Simulation summary

According to GGA-PBEsol, tetragonal GeP has an E_f of -0.03 eV atom⁻¹. Measurements on GeP (C2/m) find a formation enthalpy of -21 kJ/mol (298.15 K).

According to r²SCAN, hcp Sn [P6_3/mmc] has a N(E) within ~0.4 eV of EF of 0.510 states/eV per atom.

According to GGA-PBEsol, LaScAl4 [F-43m] (1/1 superlattice) has a bulk modulus of 78 GPa.

According to PET-MAD-S 1.6 (machine-learned potential), HfSiC2 [Pmc2_1] has a bulk modulus of 170 GPa.

At the MACE-MPA-0 (machine-learned potential) level, Cu2PdAuSn2 [I4mm] (1/1 superlattice) shows a GH of 23.94 GPa, a Hill-averaged Young's modulus of 65.92 GPa, a maximum zone-centre phonon frequency ω_max of the modelled cell of 175.5 1/cm, a ν (Hill average) of 0.377, a speed of sound (longitudinal, polycrystalline) of 3.441 km/s and a transverse sound velocity vt of the polycrystalline aggregate of 1.530 km/s.

According to optPBE-vdW, W2BC2 [Imm2] has an E_f of 0.45 eV atom⁻¹.

According to PET-MAD-S 1.6 (machine-learned potential), MgGeSb2 [I-42d] has a mean atomic volume of 31.4 Å³ per atom.

At the DFT-LDA level, W2CoIr [Pmma] (1/1 superlattice) shows a N(E) within ~0.4 eV of EF of 0.832 states/eV per atom.